DFT results

Compound; Space group; Case; Method; Remark; Result; experimental value
rutile SnO2; P42/mnm; -; GW (G0W0@PBEsol); -; calculated band gap 2.57 eV; band gap 3.6 eV (tetragonal)
CdSnO2; P21/m; at 4 GPa; optB88-vdW; -; hole effective mass (harmonic mean over directions) 0.820 m_e; -
GaB3N3P; Cm; -; PBE+D3(BJ); -; mean distance between the gallium site and the 3 closest atoms 1.816 Å; -
ordered Mg0.75Hg0.25O; Cm; -; PBEsol; doubtful; hole effective mass (harmonic mean over directions) 2.513 m_e; -
CoPt2NiSi4; Pm; -; MACE-MPA-0 (machine-learned potential); -; V/N 13.6 Å³ per atom; -
iridium diphosphide (IrP2); P21/c; -; HSE06; -; calculated min. direct gap 2.179 eV; -
ordered CuIn0.5Ga0.5O2; P2/m; -3% uniaxial strain along [100]; LDA; -; "a 5.252 Å; b lattice parameter 3.135 Å; lattice constant c 5.980 Å; crystallographic density D_x 6.640 g/cm^3; mean NN distance 1.870 Å; d_min(In–first shell) 2.131 Å"; -
Re2S3Te; P3m1; -; LDA (VWN); -; magnetic moment per atom 0.04 μB per atom; -
platinum silicide (PtSi); Fm-3m; -; PBEsol; -; "electronic density of states near the Fermi level (within about 0.2 eV) 0.417 states/eV per atom; Fermi-surface average of v_F 9.303 10⁵ m/s; relative energy E_rel (reference: Pnma structure) 376.9 meV/atom"; -
WZrTi2Si8; Amm2; -; r²SCAN; -; electronic density of states near the Fermi level (within about 0.4 eV) 0.378 states/eV per atom; -
YSc2Ga2N5; Imm2; -0.8% uniaxial strain along [001]; LDA; -; m_e* 0.29 m_e; -
LiSbOSe; R3m; -; HSE06; -; calculated min. direct gap 2.561 eV; -
Mg2TiSiO6; R3; -; SevenNet-l3i5+D3(BJ) (machine-learned potential); -; "Hill-averaged shear modulus G_H 92.96 GPa; isotropic Young's modulus in the Voigt–Reuss–Hill (VRH) scheme 239.3 GPa; elastic stiffness coefficient c11 363.1 GPa; elastic stiffness coefficient c12 162.7 GPa; elastic stiffness coefficient c13 95.57 GPa; elastic stiffness coefficient c33 283.9 GPa"; -
Nb2CIn MAX phase; -; -; r²SCAN; -; min. optical phonon freq. at Γ (imag. as negative) 67.63 cm⁻¹; -
scandium niobate (ScNbO4); P-4m2; at 6 GPa; PBEsol; -; V/N 10.1 Å³ per atom; -
TaTiSi2; Cmmm; on the lattice of ZrTiSi2; LAK; doubtful; Fermi-surface average of v_F 4.350 10⁵ m/s; -
hexagonal close-packed aluminum; -; -0.5% biaxial strain in the (0001) plane; PBE; -; min. optical phonon freq. at Γ (imag. as negative) 132.6 cm⁻¹; -
Ca4SnPbO8; P2/m; -2% biaxial strain in the (100) plane; r²SCAN; -; "elastic strain energy 9.466 meV/atom; half-trace of the in-plane stress tensor (compression negative) -5.462 GPa"; -
CdMnSSe; Cm; -; PBEsol; -; V/N 24.1 Å³ per atom; -
Zr3Cu2Zn; Fd-3m; at 9 GPa; rSCAN; -; V/N 16.2 Å³ per atom; -
ordered LiAl0.25Ga0.75O2; P-3m1; -; MACE-MPA-0 (machine-learned potential); -; V/N 11.0 Å³ per atom; -
SrAg4PSb; R3m; -; PBE; -; calculated band gap 0.00 eV; -
LiBGeO4; I-4; -2.4% biaxial strain in the (001) plane; SevenNet-0 (machine-learned potential); without LO-TO splitting; highest-frequency Γ mode without LO–TO splitting 867 cm⁻¹; -
Cs5RbI6; P-3m1; -; PBE+D3(BJ); -; m_e* 0.35 m_e; -